According to PBE+D3, orthorhombic AgAuCu2 [Pmm2, no. 25] (under biaxial strain of +0.5% in the (001) plane) (remark: doubtful) has a DOS near E_F (about ±0.2 eV) of 0.288 states/eV per atom.